DFT results

We ran HSE06 on Ra2TiSnO6 (space group Fm-3m) and found that its computed min. direct gap is 4.29 eV, its calculated density is 8.63 g cm⁻³ and its formation energy with respect to competing phases is 12 meV per atom.
We ran r2SCAN on Ra6IrAu (space group R3) and found that its magnetization M is 0.00 Bohr magnetons per atom.
We ran HSE06 on In4Rb9As7 (space group P-1) and found that its computed band-gap energy is 1.07 eV.
We ran Boltzmann equation in the hybrid HSE06 on Rb2I4O11 (space group P1) (temperature: 300) and found that its average fractional linewidth Γ/ω at T = 300 K from the HSE06 phonon BTE is 8.65 %.
We ran DD-r2SCANH with spin-orbit coupling on TiCuLiO3 (space group R3c) and found that its E_g^dir − E_g (DD-r2SCANH) is 0.01 eV.
When BeZnSiO4 (space group R3) is calculated with r2SCAN, the bulk modulus B is 165 GPa.
We ran HSE06 on alpha-mercurous molybdate and found that its computed band-gap energy is 2.47 eV.
When ZrLaSbO6 (space group P312) is calculated with PBE0 (remark: without LO-TO splitting), the top zone-centre optical mode is 675 cm⁻¹.
When Ta2ZrMnCs2O6F6 (space group C2/m) is calculated with r2SCAN+U+rVV10, the bulk modulus B is 70 GPa.
We ran r2SCAN, with a whole hole on Cu2N4H12SO4 (space group P-42_1c) (element: O, hole: whole) and found that its position of the first maximum in the first derivative of the full-core-hole O K-edge XAS spectrum is 535.1 eV, its energy of the first absorption maximum at the oxygen K edge in the full-core-hole (FCH) approximation is 536.4 eV, its σ_abs at the first O K-edge XAS peak (FCH) is 2.225 Mb and its energy of the strongest O K-edge peak (full core hole) is 536.4 eV.
We ran r2SCAN on the (11-26) surface of Na6LiSc14As7S14 (space group R-3) and found that its ionization energy is 4.44 eV.
We ran r2SCAN on GaScO3 (space group Pna2_1) and found that its algebraically smallest principal piezoelectric strain constant under a polar-axis field is 0.2 pC/N, its maximum thickness-shear mode (TSM) coupling k² is 0.8 %, its largest transverse piezoelectric stress coefficient e31,f of a film clamped in plane is 0.19 C/m² and its maximum energy harvesting figure of merit e31,f²/ε is 0.3 GPa.
We ran r2SCAN, with independent particles on TaSc2C3 (space group Immm) and found that its extinction coefficient k of the film at 193 nm is 1.94, its optical constant n of the film at a wavelength of 193 nm is 2.09 and its thickness for OD 3 at 193 nm is 54 nm.
When ScCuTe2 (space group P3m1) is calculated with r2SCAN, the magnetization M is 0.00 Bohr magnetons per atom.
We ran r2SCANh on yttrium oxytelluride (space group I4/mmm) and found that its magnetization M is 0.00 Bohr magnetons per atom.
We ran r2SCAN+rVV10 on ordered Mg0.5Cd0.5Sb2 (space group C2) and found that its κ_L along a at 300 K (BTE, r2SCAN) is 1.43 W m-1 K-1, its BTE-calculated b-direction phonon thermal conductivity κ_ph at 300 K in r2SCAN is 1.36 W m-1 K-1, its r2SCAN BTE lattice thermal conductivity along c at 300 K is 1.97 W m-1 K-1, its MFP below which phonons contribute 50% of κ_lat at 300 K (r²SCAN, BTE) is 63.3 nm, its isotopically pure average lattice thermal conductivity at 300 K (r2SCAN, BTE) is 1.54 W m-1 K-1 and its four-phonon scattering rate of heat-carrying phonons normalized to their total rate at 300 K (Boltzmann equation, r2SCAN functional) is 13.5 %.
We ran r2SCAN on FeCoAs2 (space group Pmn21) (remark: the magnetic order is undecided) and found that its maximum local moment m_max is 1.57 Bohr magnetons, its saturation magnetisation μ_0M_s is 0.21 T, its modulus of the electron spin polarization P(E_F) is 82 % and its energetic preference for ferromagnetism over the lowest-lying alternative ordering is 2 meV per magnetic atom.
We ran r2SCAN on the (001) surface of Bi2GaO5 (space group C2/c) and found that its specific surface energy is 0.54 J m-2.
We ran the Boltzmann equation for a metal (on r2SCAN's electron-phonon coupling, with PBEsol's spin-orbit correction) on TiWSi4 (space group F222) (spin-orbit: if heavy) and found that its resistivity due to phonon scattering at 300 K, calculated with the r2SCAN functional and any correction for spin-orbit interaction is 26.83 μΩ-cm, its r2SCAN electron-phonon resistivity at 300 K in the lowest-resistivity direction, including any SOC correction is 22.91 μΩ-cm, its ratio of worst-direction to best-direction resistivity in r2SCAN, after any SOC correction is 1.38, its r2SCAN electron mean free path at 300 K, including any spin-orbit correction is 9.9 nm, its Drude scattering time τ at 300 K is 16.8 fs and its electrical resistivity of a square nanowire 8 nm wide at 300 K (r2SCAN, with any SOC correction) is 41.7 μΩ-cm.
We ran r2SCAN+U on NiKO2 (space group P-1) (temperature: 300) (remark: without scattering by spins) and found that its phonon thermal conductivity κ_ph in the direction where it is highest, from the Boltzmann equation with r2SCAN+U at 300 K is 9.65 W m-1 K-1, its average lattice thermal conductivity of the isotopically pure crystal at 300 K (BTE, r2SCAN+U) is 4.81 W m-1 K-1, its BTE-calculated LTC along the a axis at 300 K using r2SCAN+U is 2.78 W m-1 K-1, its lattice thermal conductivity along the b axis at 300 K (BTE, r2SCAN+U) is 1.98 W m-1 K-1 and its κ_ph ∥ c (300 K, BTE, r2SCAN with Hubbard U) is 9.65 W m-1 K-1.
We ran r2SCAN on V2TiO7 (space group Pa-3) and found that its computed min. direct gap is 2.42 eV.
We ran r2SCAN on the (1 1 1) face of cuprite (cuprous oxide) and found that its specific surface energy is 0.84 J m-2.
When PtIr2Ti12Si (space group Fm-3) is calculated with r2SCAN, the bulk modulus B is 159 GPa.
When CaAl9Bi2Sb7Te (space group R3m) is calculated with r2SCAN, the volume is 30.4 A^3/atom.
We ran r2SCAN on MgSi5C5 (space group P3m1) and found that its calculated density is 3.15 g cm⁻³, its formation energy with respect to competing phases is 44 meV per atom and its energy of cohesion is 5.97 eV per atom.
We ran HSE06+D3 on ordered In0.5Ga0.5O (space group I4/mcm) and found that its computed band-gap energy is 1.19 eV.
When CdAl2SiP4 (space group I-42m) (temperature: 300) is calculated with r2SCAN+rVV10, the lattice thermal conductivity along the most conductive direction at 300 K (BTE, r2SCAN) is 23.78 W m-1 K-1, the isotopically pure average lattice thermal conductivity at 300 K (r2SCAN, BTE) is 23.61 W m-1 K-1, the four-phonon scattering rate of heat-carrying phonons normalized to their total rate at 300 K (Boltzmann equation, r2SCAN functional) is 7.7 %, the MFP below which phonons contribute 50% of κ_lat at 300 K (r²SCAN, BTE) is 384.2 nm, the κ_L along a at 300 K (BTE, r2SCAN) is 23.78 W m-1 K-1 and the BTE-calculated b-direction phonon thermal conductivity κ_ph at 300 K in r2SCAN is 23.78 W m-1 K-1.
When TiW3Si8 (space group P4/mmm) is calculated with a learned potential, on a structure that the potential relaxed and DFT didn't, the equilibrium volume V_0 from ML force field relaxation only (no DFT relaxation) is 13.50 A^3/atom, the E_f (MLIP energy and geometry, not DFT-relaxed) is -0.311 eV per atom and the energy relative to competing phases from a machine-learning potential, on a geometry optimized with the potential but not with DFT is 39 meV per atom.
When Y2SeS2 (space group P-3m1) is calculated with r2SCAN, the formation enthalpy is -2.27 eV per atom.
We ran r2SCAN on Sn3AlSr2 (space group P3m1) and found that its calculated density is 4.90 g cm⁻³, its energy of cohesion is 3.35 eV per atom and its DOS at E_F is 0.334 per eV per atom.
When ordered Mg0.5Cd0.5Se0.25S0.75 (space group R3m) (temperature: 300) is calculated with Boltzmann equation in PET-MAD, on a structure that the potential relaxed and DFT didn't, the coherence (tunnelling) conductivity normalised to total κ_L at 300 K (BTE, MLIP force constants) is 1.93 %, the relative contribution of four-phonon processes to the scattering of heat-carrying modes at 300 K, from the Boltzmann transport equation with a machine-learned potential is 17.4 %, the cutoff MFP giving half of the total lattice thermal conductivity at 300 K by the BTE with a machine-learned force field is 36.1 nm, the aa component of the lattice thermal conductivity tensor at 300 K (phonon Boltzmann equation, ML interatomic potential) is 8.63 W m-1 K-1, the lattice thermal conductivity along the b axis at 300 K from the Boltzmann transport equation with a machine-learning potential is 8.63 W m-1 K-1 and the lattice thermal conductivity along the c axis at 300 K (BTE, MLIP) is 3.59 W m-1 K-1.
We ran r2SCAN on ordered NaW0.5Mo0.5O3 (space group Fm-3m) and found that its shear modulus of elasticity is 113 GPa and its Young modulus is 288 GPa.